First-principles data

tetragonal Co$_8$Rh (I4/mmm) / SevenNet-0 (machine-learned potential) / elastic stiffness c44 87.06 GPa / Poisson's ratio ν$_H$ in the Hill approximation 0.361 / polycrystalline longitudinal elastic wave velocity v$_l$ 5.363 km s⁻¹ / shear sound speed (polycrystalline) 2.498 km s⁻¹ / elastic Debye temperature θ$_D$ 374.2 K